DFT results

crystal  symmetry  system  theory  remark  mass-weighted displacement ΔQ between the charge states (+2/+1) [amu^½ Å]  largest displacement of an atom between the charge states (+2/+1) [Å]
rutile stannic oxide  P4$_{2}$/mnm  S on the O site (S$_{\mathrm{O}}$), net spin 0 μB at charge +2 and 1 μB at charge +1, in a metastable form at charge +2  HISS  one charge is never the lowest (negative U)  7.16  0.79